With ωB97M-V/SMD//B3LYP-D4 with no outer waters, we obtain for the aqueous [Al(C2H6O2)(H2O)5]³⁺ ion (octahedral, singlet, ligand bound by 1 alcohol OH, protonated at alcohol O and coordinated alcohol O; ligand, in any protonation state: ethylene glycol) a highest occupied molecular orbital (HOMO) energy of -11.250 eV, a LUMO level (possibly a diffuse orbital) of 0.267 eV, a ΔG_solv (implicit solvent) of -1833.1 kJ/mol and a dipole moment μ about the centre of mass of 6.48 D.

With ωB97M-V/SMD//B3LYP-D4 with no outer waters, we obtain for aqueous [Cu(S2O3)(H2O)3] (square pyramidal, doublet, ligand bound by 1 S and 1 sulfuryl O; ligand, in any protonation state: thiosulfate) a highest occupied molecular orbital (HOMO) energy of -9.052 eV, a LUMO level (possibly a diffuse orbital) of -1.122 eV, a ΔG_solv (implicit solvent) of -231.1 kJ/mol and a total dipole μ_tot of 21.37 D.

Calculations on BiF(OH)(H2O)3⁺ (aq) (distorted square-pyramidal environment, total spin 0) with ωB97M-V/SMD//B3LYP-D4 with no outer waters yield a highest occupied molecular orbital (HOMO) energy of -10.994 eV, a LUMO level (possibly a diffuse orbital) of 0.615 eV, a ΔG_solv (implicit solvent) of -381.8 kJ/mol and a dipole moment μ about the centre of mass of 10.26 D.

With ωB97M-V/SMD//B3LYP-D4 with no outer waters, we obtain for Y(OH)2(H2O)5⁺ (aq) (capped octahedral, singlet) a highest occupied molecular orbital (HOMO) energy of -10.219 eV, a LUMO level (possibly a diffuse orbital) of 0.400 eV, a ΔG_solv (implicit solvent) of -453.5 kJ/mol and a dipole moment μ about the centre of mass of 14.71 D.

Calculations on Pb(C2H3O2)(H2O)3⁺ (aq) (roughly square pyramidal, singlet, ligand bound by 2 carboxyl O; ligand, in any protonation state: acetate) with ωB97M-V/SMD//B3LYP-D4 with no outer waters yield a highest occupied molecular orbital (HOMO) energy of -10.162 eV, a LUMO level (possibly a diffuse orbital) of 0.586 eV, a ΔG_solv (implicit solvent) of -345.3 kJ/mol and a dipole moment μ about the centre of mass of 10.10 D.

Calculations on aqueous-phase [Ge(C2O4)(OH)3(H2O)]− (distorted octahedral, singlet, ligand bound by 2 carboxyl O; ligand, in any protonation state: oxalate) with ωB97M-V/SMD//B3LYP-D4 with no outer waters yield a highest occupied molecular orbital (HOMO) energy of -10.225 eV, a LUMO level (possibly a diffuse orbital) of 0.671 eV, a ΔG_solv (implicit solvent) of -300.6 kJ/mol and a dipole moment μ about the centre of mass of 11.79 D.

Calculations on the aqueous [Ru(CH4N2S)(H2O)5]³⁺ ion (octahedral, doublet, ligand bound by 1 S; ligand, in any protonation state: thiourea) with ωB97M-V/SMD//B3LYP-D4 with no outer waters yield a highest occupied molecular orbital (HOMO) energy of -9.755 eV, a LUMO level (possibly a diffuse orbital) of -2.004 eV, a ΔG_solv (implicit solvent) of -1795.3 kJ/mol and a dipole moment μ about the centre of mass of 6.59 D.

With ωB97M-V/SMD//B3LYP-D4 with no outer waters, we obtain for aqueous-phase [Hf(H3SiO4)(OH)4(H2O)]− (octahedral, singlet, ligand bound by 1 O, protonated at O ×3; ligand, in any protonation state: silicate) a highest occupied molecular orbital (HOMO) energy of -10.316 eV, a LUMO level (possibly a diffuse orbital) of 0.633 eV, a ΔG_solv (implicit solvent) of -336.3 kJ/mol and a dipole moment μ about the centre of mass of 9.80 D.

Calculations on Pt(C5H7O2)(H2O)2⁺ (aq) (square planar, singlet, ligand bound by 2 carbonyl O; ligand, in any protonation state: acetylacetonate) with ωB97M-V/SMD//B3LYP-D4 with no outer waters yield a highest occupied molecular orbital (HOMO) energy of -9.144 eV, a LUMO level (possibly a diffuse orbital) of 0.339 eV, a ΔG_solv (implicit solvent) of -254.8 kJ/mol and a dipole moment μ about the centre of mass of 3.13 D.

Calculations on aqueous-phase [Ge(C2H3O2)(OH)4]− (trigonal bipyramidal, singlet, ligand bound by 1 carboxyl O; ligand, in any protonation state: acetate) with ωB97M-V/SMD//B3LYP-D4 with no outer waters yield a highest occupied molecular orbital (HOMO) energy of -10.156 eV, a LUMO level (possibly a diffuse orbital) of 0.738 eV, a ΔG_solv (implicit solvent) of -271.8 kJ/mol and a dipole moment μ about the centre of mass of 8.48 D.

Calculations on aqueous-phase [RuO(O2)(OH)3]− (trigonal bipyramidal, triplet, ligand bound by 1 O; ligand, in any protonation state: peroxide) with ωB97M-V/SMD//B3LYP-D4 with no outer waters (remark: a ligand is largely a radical, so the oxidation state is only formal) yield a highest occupied molecular orbital (HOMO) energy of -8.829 eV, a LUMO level (possibly a diffuse orbital) of -0.733 eV, a ΔG_solv (implicit solvent) of -247.4 kJ/mol and a dipole moment μ about the centre of mass of 2.78 D.

With ωB97M-V/SMD//B3LYP-D4 with no outer waters, we obtain for the aqueous [Co(NH3)6]³⁺ ion (singlet octahedral complex) a highest occupied molecular orbital (HOMO) energy of -12.407 eV, a LUMO level (possibly a diffuse orbital) of 0.176 eV, a ΔG_solv (implicit solvent) of -1845.1 kJ/mol and a dipole moment μ about the centre of mass of 0.03 D.

With ωB97M-V/SMD//B3LYP-D4 with no outer waters, we obtain for C6H7NO6²⁻(aq) (singlet, protonated at amine N; ligand, in any protonation state: nitrilotriacetate) a highest occupied molecular orbital (HOMO) energy of -9.817 eV, a LUMO level (possibly a diffuse orbital) of 1.004 eV, a ΔG_solv (implicit solvent) of -800.9 kJ/mol and a dipole moment μ about the centre of mass of 11.17 D.

Calculations on the aqueous species RuO2(H2O)4²⁺ (six-coordinate octahedral, total spin 1) with ωB97M-V/SMD//B3LYP-D4 with no outer waters yield a highest occupied molecular orbital (HOMO) energy of -11.334 eV, a LUMO level (possibly a diffuse orbital) of -2.818 eV, a ΔG_solv (implicit solvent) of -1063.4 kJ/mol and a dipole moment μ about the centre of mass of 14.30 D.

With ωB97M-V/SMD//B3LYP-D4 with no outer waters, we obtain for aqueous [Ge(C6H4O2)(OH)2(H2O)] (trigonal bipyramidal, singlet, ligand bound by 2 phenolic O; ligand, in any protonation state: catecholate) a highest occupied molecular orbital (HOMO) energy of -8.128 eV, a LUMO level (possibly a diffuse orbital) of 0.536 eV, a ΔG_solv (implicit solvent) of -91.2 kJ/mol and a total dipole μ_tot of 3.93 D.

Calculations on aqueous-phase [NiCl2(OH)(H2O)3]− (six-coordinate octahedral, total spin 1) with ωB97M-V/SMD//B3LYP-D4 with no outer waters yield a highest occupied molecular orbital (HOMO) energy of -9.155 eV, a LUMO level (possibly a diffuse orbital) of 0.699 eV, a ΔG_solv (implicit solvent) of -280.6 kJ/mol and a dipole moment μ about the centre of mass of 6.89 D.

With ωB97M-V/SMD//B3LYP-D4 with no outer waters, we obtain for aqueous-phase [TaF(OH)5]− (singlet octahedral complex) a highest occupied molecular orbital (HOMO) energy of -10.463 eV, a LUMO level (possibly a diffuse orbital) of 0.852 eV, a ΔG_solv (implicit solvent) of -308.0 kJ/mol and a dipole moment μ about the centre of mass of 6.60 D.

Calculations on C3H6O3 in water (singlet, protonated at alcohol O and carboxyl O; ligand, in any protonation state: L-lactate) with ωB97M-V/SMD//B3LYP-D4 with no outer waters yield a highest occupied molecular orbital (HOMO) energy of -10.341 eV, a LUMO level (possibly a diffuse orbital) of 0.957 eV, a ΔG_solv (implicit solvent) of -52.0 kJ/mol and a total dipole μ_tot of 5.71 D.

Calculations on aqueous [Zr(OH)2(H2O)6]²⁺ (dodecahedral, singlet) with ωB97M-V/SMD//B3LYP-D4 with no outer waters yield a highest occupied molecular orbital (HOMO) energy of -11.054 eV, a LUMO level (possibly a diffuse orbital) of 0.344 eV, a ΔG_solv (implicit solvent) of -979.8 kJ/mol and a dipole moment μ about the centre of mass of 14.17 D.

With ωB97M-V/SMD//B3LYP-D4 with no outer waters, we obtain for MnCl(OH)(H2O)4⁺ (aq) (high-spin octahedral, S = 2) a highest occupied molecular orbital (HOMO) energy of -10.579 eV, a LUMO level (possibly a diffuse orbital) of -1.541 eV, a ΔG_solv (implicit solvent) of -345.0 kJ/mol and a dipole moment μ about the centre of mass of 8.73 D.

With ωB97M-V/SMD//B3LYP-D4 with no outer waters, we obtain for aqueous [Si(C6H4O2)2(OH)2]²⁻ (octahedral, singlet, ligand bound by 4 phenolic O; ligand, in any protonation state: catecholate) a highest occupied molecular orbital (HOMO) energy of -7.276 eV, a LUMO level (possibly a diffuse orbital) of 1.005 eV, a ΔG_solv (implicit solvent) of -750.2 kJ/mol and a dipole moment μ about the centre of mass of 7.31 D.

With ωB97M-V/SMD//B3LYP-D4 with no outer waters, we obtain for aqueous-phase [Ta(O2)3(H2O)2]− (distorted dodecahedral, singlet, ligand bound by 6 O; ligand, in any protonation state: peroxide) a highest occupied molecular orbital (HOMO) energy of -8.852 eV, a LUMO level (possibly a diffuse orbital) of 0.730 eV, a ΔG_solv (implicit solvent) of -439.9 kJ/mol and a dipole moment μ about the centre of mass of 16.03 D.

With ωB97M-V/SMD//B3LYP-D4 with no outer waters, we obtain for the aqueous species Fe(C3H7NO2)(OH)(H2O)4²⁺ (octahedral, sextet, ligand bound by 1 carboxyl O, protonated at amine N; ligand, in any protonation state: L-alaninate) a highest occupied molecular orbital (HOMO) energy of -10.716 eV, a LUMO level (possibly a diffuse orbital) of -1.335 eV, a ΔG_solv (implicit solvent) of -898.3 kJ/mol and a dipole moment μ about the centre of mass of 18.40 D.

Calculations on [Pb(C4H4O6)(H2O)] (solvent: water) (distorted seesaw, singlet, ligand bound by 1 alcohol OH and 2 carboxyl O, protonated at alcohol O and coordinated alcohol O; ligand, in any protonation state: L-tartrate) with ωB97M-V/SMD//B3LYP-D4 with no outer waters yield a highest occupied molecular orbital (HOMO) energy of -9.950 eV, a LUMO level (possibly a diffuse orbital) of 0.684 eV, a ΔG_solv (implicit solvent) of -237.0 kJ/mol and a total dipole μ_tot of 18.29 D.